Computed values

With revPBE, we obtain for WTiO<sub>4</sub> [Cmmm] (+0.75% biaxial strain in the (001) plane) a calculated band gap E<sub>g</sub> of 0.0 eV.